{"formula": "Ga-doped Si (3.5×10¹³ cm⁻³) under +0.42% strain", "xc": "effective-mass theory with HSE06 parameters and dopant level", "remark": "the next with an even envelope", "splitting to the next level [meV]": 30.8}
{"formula": "GaP with 2×10¹⁶ cm⁻³ Mg at +0.43% strain", "xc": "effective-mass theory with HSE06 parameters and dopant level", "remark": "the next with an even envelope", "splitting to the next level [meV]": 24.8}